Simulation summary

compound; space group; case; method; electronic density of states at the Fermi energy, N(EF) [states/(eV atom)]
Ir (iridium); Fm-3m, #225; freestanding 1.11 nm (111) film, 5 atomic layers; RPBE on rescaled r2SCAN geometries; 1.18
Cu; Fm-3m; free-standing 1.68 nm diameter [100] nanowire, 69 atoms per repeat; DFT-r2SCAN; 0.312